compound	space group	functional	remark	energy relative to the I-4 order [meV/atom]
Ag2SbGaSe4	No. 39	hybrid DFT (HSE06)	doubtful: it includes the strain energy of another functional's geometry	26.98